gas-phase reaction Pt(CO)3(NMe3) → Pt(CO)2(NMe3) + CO | a collision-limit estimate on r2SCAN-D4//PBE0-D3(BJ) (remark: not checked against measurements) | upper bound on log10(k∞/s⁻¹) at 200 °C: 8.9 | upper bound on log10(k∞/s⁻¹) at 300 °C: 10.6 | upper bound on log10(k∞/s⁻¹) at 400 °C: 11.7
hexafluorobutadiene adsorbed on Ge(100)-(2×1), with one H on each dimer atom, coverage 0.78 × 10¹⁴ cm⁻², molecular state | r2SCAN+rVV10 (remark: at best metastable, as a reacted form is lower in r2SCAN+rVV10) | distortion energy of the surface on adsorption: 0.01 eV | molecular deformation energy on adsorption: 0.00 eV | adsorbate-surface interaction energy relative to the deformed fragments: -0.36 eV | nonlocal dispersion contribution to the adsorption energy: -0.28 eV
theta-Al2O3 [C2/m], vacancy of Al, charge 0, spin 3/2, on the Al site with 4 O at a mean 1.77 Å, about C2 symmetry, nucleus: Al with 6 O at 1.85 to 2.02 Å, 1.9 Å from the atom with the most spin, mean of 4 alike | DD-PBE0 on HSE06 geometries (remark: the ground state is unsure) | aluminum-27 nuclear quadrupole coupling eQV_zz/h: 3.49 MHz | net spin within the atom's Voronoi cell: -0.005 electrons
reaction of HF with Sn(OH)3–OSn(OH)3 (model compound for SnO2) that cleaves the Sn–O linkage in aqueous solution, 3 additional explicit waters, etchant concentration 1 mol/L, via initial coordination of the entering group to the metal | ωB97M-V/C-PCM//B3LYP-D4 (remark: this method missed its lab check; the metal has fewer neighbors than in many solids, so may react far more easily than its film; the metal may hold too few waters; ωB97M-V's barriers on metals are below measured ones; forms with a further bridge, which can be much lower, were left out) | ΔG‡ at 25 °C (maximum rise in G from the reactants or any prior minimum): 43.8 kJ/mol | log10 of the Eyring rate constant per bond (s⁻¹) at 25 °C and 1 M etchant: 5.1
oxygen-deficient Y-doped rutile TiO2 (2 Ti-site Y and 1 O vacancy in 24 f.u.), lowest-energy configuration found, relaxed to zero stress, space group P1, parent rutile axes with a ≤ b | LDA (remark: the same calculation in r2SCAN+rVV10 missed its lab check; the rutile cell can't hold a distortion that may lower it; the cell is polar, so this may be a frozen ferroelectric's response; undoped rutile TiO2 comes out much too soft) | soft-mode frequency along the a axis: 40 1/cm | frequency of the soft mode polarized along b: 26 1/cm | soft-mode frequency ωs in the c direction: 40 1/cm | relative weight of the soft mode in the phonon part of the permittivity (E ∥ a): 0.16 | relative weight of the soft mode in the phonon part of the permittivity (E ∥ b): 0.12 | fractional soft-mode contribution to ε_ion along c: 0.32
In-Ga-Zn oxide (amorphous, 1:2:1 metal atomic ratio), In atom (bonded to 5 O and 1 H; to 5 O without the defect; 2.01 Å from the defect) at an O vacancy holding two H (charge +2; as one H on metal and a hydroxyl; the missing O was bonded to 1 In, 2 Ga and 1 Zn; nearest metals Ga at 1.7 Å, Ga at 2.2 Å, In at 2.4 Å, Zn at 2.5 Å and Zn at 3.6 Å) | r²SCAN (remark: not checked against measurements; a learned potential made the glass; without the cell's charged background, about 0.2 eV higher per unit of positive charge; with the core hole its sign may differ) | initial-state contribution to the In 1s binding energy shift from the average over In atoms in the defect-free film: -0.07 eV | initial-state In 1s core-level binding energy shift relative to the same atom in the defect-free structure: 0.32 eV
transition state of hydrogen in-diffusion at the Al–Ni-terminated NiAl(110) surface, 1.4 × 10¹⁴ H atoms/cm², between the preferred adsorption site and the preferred site up to 2.15 Å below the surface | rev-vdW-DF2 | maximum host-atom displacement: 0.44 Å | lattice distortion energy of the host: 0.37 eV
diamond cubic Si [Fd-3m], Ge on Si's site next to interstitial C, charge -1, Cs symmetry, local vibrational mode: the highest of 2 | HSE06 at r2SCAN's lattice | harmonic vibrational frequency (64-site supercell, single k-point): 1025 1/cm
gaseous SnOI2, name: diiodooxotin | ωB97X-D3(BJ) | Hirshfeld charge of the tin atom: 0.54 e | Hirshfeld charge of the oxygen atom: -0.47 e | Hirshfeld charge q(I) per atom: -0.04 e
reaction Mo(PhEt)2* → Mo(cyclo[C(CHCH3)CHCHCHCHCH])(PhEt)* + H* on Mo(110) precovered with 4.6 NH per nm², 1.75 nm² cell, PhEt: ethylbenzene | RPBE//rev-vdW-DF2 | change in transition-state energy from the clean surface, with both energies relative to the gas: 0.95 eV
isolated system of one neutral magnesium atom and one neutral sulfur atom, for the lowest-energy unrestricted determinant found | scalar-relativistic r2SCAN | net number of unpaired electrons at 1.2 Å: 0.00 | net number of unpaired electrons at 1.3 Å: 0.00 | net number of unpaired electrons at 1.4 Å: 0.00 | net number of unpaired electrons at 1.5 Å: 0.00 | net number of unpaired electrons at 1.6 Å: 0.00 | net number of unpaired electrons at 1.8 Å: 0.00
amorphous InGaZnO4 of low density (5.53 g/cm³), Zn atom (neighbours O at 1.91, 1.99 and 1.99 Å; nearest metal Zn at 2.79 Å; 2.22 Å from the defect) at an O vacancy (charge +1; the missing O was bonded to 3 In and 1 Zn; nearest metals In at 1.9 Å, Zn at 2.2 Å, In at 2.5 Å, In at 2.8 Å and In at 2.9 Å) | HSE06 on r2SCAN geometries (remark: not checked against measurements; a learned potential made the glass; the isotropic part lacks core polarization; this form is never the stable one in HSE06) | a_iso(⁶⁷Zn): 176 MHz | smallest-magnitude principal component of the zinc-67 hyperfine interaction: 165 MHz | intermediate-magnitude principal component of the zinc-67 hyperfine interaction: 169 MHz | principal value of A(⁶⁷Zn) with the largest magnitude: 193 MHz
In-Ga-Zn oxide (amorphous, 10:1:1 metal atomic ratio), O atom (bonded to 4 In at 2.11 to 2.35 Å) (the lower in coupling of 2 such), sample 4, generated by quenching, no defect introduced | LAK on r2SCAN geometries (remark: such values missed their lab check; a learned potential made the glass) | ¹⁷O quadrupolar coupling constant C_Q: 2.30 MHz
gas-phase dissociation AcOnBu → CH3CH2CH2CH2O + CH3CO, parent molecule: butyl acetate | r2SCAN-D4//ωB97X-D3(BJ) (remark: not checked against measurements) | 0 K bond dissociation energy: 3.99 eV
pristine RuAl(110), surface Ru atom (bonded to 6 Al and 4 Ru, and to C of the adsorbate; 0.1 Å above the adsorbate-free surface's top heavy atom; one of 2 alike) beside intact adsorbed CF, surface coverage 1.00 nm⁻² | r2SCAN on r2SCAN+rVV10 geometries (remark: at best metastable, as a reacted form is lower) | ground-state Bader charge of Ru: -1.27 e | Bader charge on Ru in the core-hole state, including the charge of the hole: -1.24 e
uncovered Ru(0001) surface, reaction AlMe2* → AlMe* + Me* (further dissociation; following AlMe3 → AlMe2* + Me*; the grafted Al is bonded to three Ru of the surface), 1.01 nm² supercell | RPBE//r2SCAN+rVV10 (remark: not checked against measurements; a ligand had already left the adsorbed group, unlike in the equation; the starting fragment isn't quite the equation's; the surface rearranged as it relaxed) | E_rxn to the product, at the best site located: 0.89 eV